Calculated properties

compound; symmetry; functional; frequency of the lowest Γ-point optical mode (negative values denote imaginary frequencies) [cm^-1]
Sr3SnTi2O9; P4/mmm; MACE-MPA-0 (machine-learned potential); -166.8